Simulation summary

DFT-r2SCAN predicts that ordered In₀.₅Ga₀.₅As (Aem2) (under uniaxial strain of -1.5% in the [001] direction) has a strain-induced change in total energy of 1.188 meV/atom and an axial stress under uniaxial loading (tensile positive) of -0.951 GPa.

revTPSS predicts that ordered Sc₀.₆In₀.₄N (I4/mmm) ((001)-plane biaxial strain: -2%) has a strain-induced change in total energy of 14.17 meV/atom and an avg. in-plane stress (+ = tension) of -8.991 GPa.

PET-OMAD-S (machine-learned potential) gives tetragonal ZrO₂ (under uniaxial strain of +1.5% in the [110] direction) a strain-induced change in total energy of 3.121 meV/atom and an axial stress under uniaxial loading (tensile positive) of 5.995 GPa.

GFN1-xTB (tight binding) predicts that InGa₃N₃As (P3m1) (+2.4% uniaxial deformation along [0001], cell otherwise fixed) has a strain-induced change in total energy of 4.289 meV/atom and an axial stress under uniaxial loading (tensile positive) of 3.416 GPa.

rigid-ion Morse (force field) predicts that ZrTiO4 (Pmn21) (+1% biaxial strain in the (001) plane) has a strain-induced change in total energy of 1.434 meV/atom and an avg. in-plane stress (+ = tension) of 1.182 GPa.

SevenNet-l3i5 (machine-learned potential) predicts that ordered Ge₀.₂₅Si₀.₇₅O₂ (C2/m) ((100)-plane biaxial strain: -0.75%) has a strain-induced change in total energy of 1.486 meV/atom and an avg. in-plane stress (+ = tension) of -3.779 GPa.

DFT-PBE gives ordered Si₀.₅Ge₀.₅ (P3m1) (under uniaxial strain of +2% in the [0001] direction) a strain-induced change in total energy of 4.011 meV/atom and an axial stress under uniaxial loading (tensile positive) of 2.995 GPa.

DFT-PBE predicts that InGa₂Al₃Sb₆ (P31m) (under uniaxial strain of -1.2% in the [0001] direction) has a strain-induced change in total energy of 1.433 meV/atom and an axial stress under uniaxial loading (tensile positive) of -1.114 GPa.

DFT-PBEsol gives ordered In₀.₅Al₀.₂₅Ga₀.₂₅As (Pm) (under uniaxial strain of +1.5% in the [100] direction) a strain-induced change in total energy of 1.554 meV/atom and an axial stress under uniaxial loading (tensile positive) of 1.319 GPa.

CHGNet 0.3.0 (machine-learned potential) predicts that TaNb₄VN₆ (P6̄) (under uniaxial strain of +2% in the [11̄00] direction) has a strain-induced change in total energy of 0.029 meV/atom and an axial stress under uniaxial loading (tensile positive) of 0.733 GPa.

DFT-PBEsol predicts that gamma-AlH₃ (under uniaxial strain of +1% in the [100] direction) has a strain-induced change in total energy of 0.172 meV/atom and an axial stress under uniaxial loading (tensile positive) of 0.721 GPa.

PET-MAD-S 1.6 (machine-learned potential) gives Hf₂Ni₂Sn (P4/mbm) (under uniaxial strain of +2.25% in the [100] direction) a strain-induced change in total energy of 3.278 meV/atom and an axial stress under uniaxial loading (tensile positive) of 2.776 GPa.

revPBE predicts that beta-WSi₂ ((0001)-plane biaxial strain: -4.5%) has a strain-induced change in total energy of 83.66 meV/atom and an avg. in-plane stress (+ = tension) of -24.11 GPa.

PET-OMat-S (machine-learned potential) gives CsCl-type AgZn ((001)-plane biaxial strain: -1.5%) a strain-induced change in total energy of 0.231 meV/atom and an avg. in-plane stress (+ = tension) of -0.091 GPa.

r2SCAN+rVV10 gives AlOCl (Pmmn) (under uniaxial strain of -1% in the [100] direction) a strain-induced change in total energy of 1.045 meV/atom and an axial stress under uniaxial loading (tensile positive) of -2.090 GPa.

PET-OMat-S (machine-learned potential) predicts that Zn₃S₂Se (P3m1) (under biaxial strain of +2% in the (0001) plane, other dimensions fixed) has a strain-induced change in total energy of 7.858 meV/atom and an avg. in-plane stress (+ = tension) of 2.824 GPa.

DFT-PBEsol gives 8H-SiC (P63mc) (+2% biaxial strain in the (0001) plane) a strain-induced change in total energy of 14.60 meV/atom and an avg. in-plane stress (+ = tension) of 10.94 GPa.

PET-OMAD-S+D3(BJ) (machine-learned potential) predicts that SbSI (Pnma) (+1.5% shear strain between [010] and [100]) has a strain-induced change in total energy of 0.364 meV/atom and a shear stress component of 0.306 GPa.

PET-OMat-S (machine-learned potential) gives HfCrSb₂ (P3̄m1) (under biaxial strain of +2% in the (0001) plane, other dimensions fixed) a strain-induced change in total energy of 9.182 meV/atom and an avg. in-plane stress (+ = tension) of 3.143 GPa.

PET-OMat-S (machine-learned potential) predicts that Ru₃Co₆Cu₅ (P3m1) (under uniaxial strain of -1% in the [0001] direction) has a strain-induced change in total energy of 0.982 meV/atom and an axial stress under uniaxial loading (tensile positive) of -2.649 GPa.

MACE-MPA-0 (machine-learned potential) predicts that FeNiB2 (I-4m2) (-1.5% biaxial strain in the (110) plane) has a strain-induced change in total energy of 5.406 meV/atom and an avg. in-plane stress (+ = tension) of -7.656 GPa.

PET-OMat-S (machine-learned potential) predicts that ordered Ta₀.₅Nb₀.₅Co₂ (F4̄3m) (-2.4% uniaxial deformation along [001], cell otherwise fixed) has a strain-induced change in total energy of 8.311 meV/atom and an axial stress under uniaxial loading (tensile positive) of -9.009 GPa.

PET-MAD-S 1.6 (machine-learned potential) predicts that Ta3VO10 (Pm) (+1.5% biaxial strain in the (100) plane) has a strain-induced change in total energy of 7.383 meV/atom and an avg. in-plane stress (+ = tension) of 5.813 GPa.

PET-OMat-S (machine-learned potential) gives Ga2NP (P3m1) (-1% biaxial strain in the (0001) plane) a strain-induced change in total energy of 2.221 meV/atom and an avg. in-plane stress (+ = tension) of -2.215 GPa.